First-principles data

Compound  Symmetry  Method  Result
RhNbO4 (rhodium niobium oxide)  P-42_1m  HSE06  calculated VBM–CBM gap 2.80 eV
half-Heusler LiCaAs  -  HSE06  formation enthalpy -1.07 eV atom⁻¹